DFT results

DFT (r2SCAN) predicts that substitutional Cl on the S site (site 1 of 2) in triclinic Zr6B2CS3 (P-1) (1 out of 9) has a unit-cell parameter a of 3.503 Å, a b-axis lattice constant of 7.342 Å, a lattice parameter c of 8.135 Å, a ⟨dNN⟩ (dopant site, 6-fold coordination) of 2.798 Å and a relative change in mean atomic volume of 0.556 %.
DFT (r2SCAN) gives Zr substituting for Ca in CaAgZn4 (F-43m) (1 in 4) a unit-cell parameter a of 7.381 Å, a ⟨dNN⟩ (dopant site, 16-fold coordination) of 3.034 Å and a relative change in mean atomic volume of -1.591 %.
DFT (r2SCAN) predicts that substitutional Bi on the Ru site in hexagonal Ru2CaBa3O9 (P63/mmc) (1 out of 4) (remark: not the ground state) has a unit-cell parameter a of 5.971 Å, a lattice parameter c of 14.68 Å, a ⟨dNN⟩ (dopant site, 6-fold coordination) of 2.106 Å and a relative change in mean atomic volume of 4.546 %.
DFT (r2SCAN) gives substitutional Hg on the Ga site (site 1 of 2) in tetragonal Al4Ga3As7 (I-4m2) (1 out of 6) a unit-cell parameter a of 4.010 Å, a lattice parameter c of 40.34 Å, a ⟨dNN⟩ (dopant site, 4-fold coordination) of 2.616 Å and a relative change in mean atomic volume of 1.475 %.
DFT (r2SCAN) gives substitutional Ru on the Ga site in cubic gallium mononitride (1 out of 16) a unit-cell parameter a of 4.514 Å, a ⟨dNN⟩ (dopant site, 4-fold coordination) of 2.015 Å and a relative change in mean atomic volume of 1.107 %.
DFT (r2SCAN) gives tetragonal Al2Au2Sr (P4/nmm) a unit-cell parameter a of 4.474 Å, a lattice parameter c of 10.60 Å, a calculated density of 8.379 g/cc, a nearest-neighbor distance averaged over all atoms of 2.768 Å and a minimum atomic pair distance r_min of 2.600 Å.
DFT (r2SCAN) predicts that tetragonal Zn2HgCdS4 (P-42m) has a unit-cell parameter a of 5.598 Å and a lattice parameter c of 5.735 Å.
hybrid DFT (HSE06) gives rhombohedral YNa2CsBr6 (R3) a unit-cell parameter a of 7.662 Å and a lattice parameter c of 21.14 Å.